r2SCAN predicts that Fe$_{2}$PS$_{3}$ (Pm, No. 6) has a nearest-neighbour P–S distance of 2.16 Å, a nearest-neighbour Fe–P distance of 2.21 Å and a nearest-neighbour Fe–S distance of 2.23 Å. r2SCAN gives Pd$_{8}$PtSb$_{2}$ (Immm, No. 71) a nearest-neighbour Pd–Sb distance of 2.68 Å and a nearest-neighbour Pd–Pt distance of 2.74 Å. r2SCAN predicts that MgTiMoO6 (P42nm) has a nearest-neighbour Mo–O distance of 1.89 Å, a nearest-neighbour Ti–O distance of 1.94 Å and a nearest-neighbour Mg–O distance of 2.05 Å. r2SCAN+U gives La4Co3RuO12 (P-1) a nearest-neighbour Co–O distance of 1.95 Å, a nearest-neighbour Ru–O distance of 1.95 Å and a nearest-neighbour La–O distance of 2.38 Å. r2SCAN+rVV10 predicts that AgPb(BF$_{4}$)F$_{2}$ (P1, No. 1) has a nearest-neighbour B–F distance of 1.39 Å, a nearest-neighbour Ag–F distance of 2.22 Å and a nearest-neighbour Pb–F distance of 2.33 Å. r2SCAN gives NpN$_{2}$ (Fm$\bar{3}$m, No. 225) a nearest-neighbour Np–N distance of 2.26 Å. r2SCAN gives SrAg8In3 (R3m) a shortest Ag–Ag distance of 2.77 Å, a nearest-neighbour Ag–In distance of 3.16 Å and a nearest-neighbour Sr–Ag distance of 3.26 Å. r2SCAN predicts that Ti-umbite (K$_{2}$TiSi$_{3}$O$_{9}$·H$_{2}$O) has a nearest-neighbour H–O distance of 0.98 Å, a nearest-neighbour Si–O distance of 1.60 Å, a nearest-neighbour Ti–O distance of 1.92 Å and a nearest-neighbour K–O distance of 2.64 Å. r2SCAN predicts that AgTaF6 (P-31c) has a nearest-neighbour Ta–F distance of 1.91 Å and a nearest-neighbour Ag–F distance of 2.45 Å. r2SCAN gives Ba$_{6}$Au$_{3}$Ge (P2$_{1}$/m, No. 11) a nearest-neighbour Ba–Au distance of 3.25 Å and a nearest-neighbour Ba–Ge distance of 3.40 Å. r2SCAN gives La$_{4}$RuPt (C2/c, No. 15) a nearest-neighbour La–Ru distance of 2.65 Å and a nearest-neighbour La–Pt distance of 3.07 Å. r2SCAN+rVV10 gives K$_{6}$InBi$_{3}$ (P$\bar{1}$, No. 2) a nearest-neighbour In–Bi distance of 2.89 Å and a nearest-neighbour K–Bi distance of 3.52 Å. r2SCAN+rVV10 predicts that RbAg$_{3}$HfSe$_{4}$ (P$\bar{4}$3m, No. 215) has a nearest-neighbour Hf–Se distance of 2.50 Å, a nearest-neighbour Ag–Se distance of 2.73 Å and a nearest-neighbour Rb–Se distance of 3.14 Å. r2SCAN gives Mo$_{2}$RhPd (P4/mmm, No. 123) a shortest Mo–Mo distance of 2.71 Å, a shortest Pd–Pd distance of 2.71 Å and a shortest Rh–Rh distance of 2.71 Å. r2SCAN+U predicts that NiFe2(PO4)2 (P21) has a nearest-neighbour P–O distance of 1.53 Å, a nearest-neighbour Ni–O distance of 2.02 Å and a nearest-neighbour Fe–O distance of 2.03 Å. r2SCAN predicts that TaAgAl (P2$_{1}$/m, No. 11) has a nearest-neighbour Ta–Al distance of 2.70 Å and a nearest-neighbour Ag–Al distance of 2.76 Å. r2SCAN gives Y$_{6}$AsP$_{2}$Se$_{3}$ (C2/m, No. 12) a nearest-neighbour Y–P distance of 2.78 Å, a nearest-neighbour Y–As distance of 2.84 Å and a nearest-neighbour Y–Se distance of 2.92 Å. r2SCAN gives Ba2Zn4Sn3Ge (P-4m2) a nearest-neighbour Zn–Sn distance of 2.70 Å, a nearest-neighbour Zn–Ge distance of 2.74 Å and a nearest-neighbour Ba–Sn distance of 3.57 Å. r2SCAN predicts that MgPd3Sn2 (C2/m) has a nearest-neighbour Pd–Sn distance of 2.59 Å and a nearest-neighbour Mg–Pd distance of 2.66 Å. r2SCAN predicts that Y3O2F5 (Pnma) has a nearest-neighbour Y–O distance of 2.20 Å and a nearest-neighbour Y–F distance of 2.22 Å. r2SCAN+rVV10 predicts that Cs$_{3}$CeDy$_{3}$Se$_{8}$ (R$\bar{3}$m, No. 166) has a nearest-neighbour Ce–Se distance of 2.87 Å, a nearest-neighbour Dy–Se distance of 2.87 Å and a nearest-neighbour Cs–Se distance of 3.58 Å. r2SCAN predicts that YNiCu$_{2}$Ga$_{4}$ (R$\bar{3}$m, No. 166) has a nearest-neighbour Cu–Ga distance of 2.47 Å, a nearest-neighbour Ni–Ga distance of 2.50 Å and a nearest-neighbour Y–Ga distance of 2.98 Å. r2SCAN+U predicts that Li$_{21}$Fe$_{4}$O$_{16}$ (C2, No. 5) has a nearest-neighbour Li–O distance of 1.83 Å and a nearest-neighbour Fe–O distance of 1.89 Å. r2SCAN+U predicts that Na4NiPoO6 (P-1) has a nearest-neighbour Po–O distance of 2.02 Å, a nearest-neighbour Ni–O distance of 2.10 Å and a nearest-neighbour Na–O distance of 2.26 Å.